Calculated properties

CaAu2GeS2Se2 (C2), Si substituting for Ge, 1 in 4
functional: rVV10
calculated largest eigenvalue gap in the neighborhood of the Fermi level: 0.868 eV
calculated HOMO-LUMO gap: 0.868 eV